First-principles data

hexagonal GaN, Re substituting for Ga, charge +1, spin 1/2, about Cs symmetry, nucleus: Ga with 4 N at 1.94 to 1.98 Å, 3.28 Å from the atom with the most spin, mean of 2 alike | HSE06 (remark: the isotropic part lacks core polarization) | isotropic hf interaction constant a of ⁶⁹Ga 39.3 MHz | dipolar hyperfine coupling T(⁶⁹Ga) (A∥ = A_iso + 2T) 3.41 MHz
zincblende GaAs (F-43m, cubic), Te substituting for As neighboring a Ga-site vacancy, charge 0, spin 1, about C3v symmetry, nucleus: Ga with 4 As at 2.45 to 2.46 Å, 4.85 Å from the atom with the most spin, mean of 3 alike | r2SCAN on HSE06 geometries (remark: the ground state is unsure; probably depends on the cell's size; the isotropic part lacks core polarization; in a test radical the isotropic part was over 25% off the all-electron value) | isotropic hf interaction constant a of ⁶⁹Ga -6.49 MHz | dipolar hyperfine coupling T(⁶⁹Ga) (A∥ = A_iso + 2T) 0.22 MHz
beta-Ga2O3 (C2/m, monoclinic), F substituting for O neighboring Zn substituting for Ga, charge +1, spin 1/2, on the Ga site with 4 O at a mean 1.84 Å and the O site with 3 Ga at a mean 1.91 Å, about C1 symmetry, nucleus: Ga with 4 O at 1.82 to 1.90 Å, 1.9 Å from the atom with the most spin | PBEsol on HSE06 geometries (remark: the isotropic part lacks core polarization) | isotropic hf interaction constant a of ⁶⁹Ga -49.3 MHz | dipolar hyperfine coupling T(⁶⁹Ga) (A∥ = A_iso + 2T) -1.24 MHz
3C-GaP, Pd substituting for Ga, charge 0, spin 3/2, about Td symmetry, nucleus: Ga with 4 P at 2.36 to 2.37 Å, 3.84 Å from the atom with the most spin, mean of 12 alike | PBEsol on HSE06 geometries (remark: the ground state is unsure; the isotropic part lacks core polarization) | isotropic hf interaction constant a of ⁶⁹Ga 10.9 MHz | dipolar hyperfine coupling T(⁶⁹Ga) (A∥ = A_iso + 2T) 1.80 MHz